Computed values

Compound; Case; Method; Remark; Result
bare Ru(10-10); "reaction Hf(NMe2)4 → C8H23HfN4* + H* (by C-H scission; Hf(NMe2)4 = tetrakis(dimethylamido)hafnium) at a full inhibitor layer of (dimethylamino)trimethylsilane (bound by SiMe3(NMe2) → SiC5H14N* + ½ H2; 2.2 per nm²), 0.92 nm² cell"; r²SCAN+rVV10; "its electronic state is in doubt; r2SCAN+rVV10's magnetism here may be an artefact"; "reacting C-H distance at the transition state 1.67 Å; reacting H-Ru distance at the transition state 2.11 Å; reacting C-Ru distance at the transition state 2.40 Å"
bare W(110); "reaction Hf(NMe2)4 → C8H23HfN4* + H* (by C-H scission; Hf(NMe2)4 = tetrakis(dimethylamido)hafnium) at a full inhibitor layer of benzoic acid (bound by PhCOOH → C7H5O2* + ½ H2; 2.0 per nm²), 1.48 nm² cell"; r²SCAN+rVV10; -; "reacting C-H distance at the transition state 1.60 Å; reacting H-W distance at the transition state 2.95 Å; reacting C-W distance at the transition state 3.55 Å"
clean (100) surface of copper; "reaction Ru(EtCp)2 → C14H17Ru* + H* (by C-H scission; Ru(EtCp)2 = bis(ethylcyclopentadienyl)ruthenium) at a full inhibitor layer of aniline (bound by aniline → C6H6N* + ½ H2; 3.9 per nm²), less one molecule per cell,, surface cell area 1.01 nm²"; r²SCAN+rVV10; the inhibitors move aside, over an unknown barrier; "reacting C-H distance at the transition state 1.73 Å; reacting H-Cu distance at the transition state 1.59 Å; reacting C-Cu distance at the transition state 2.15 Å"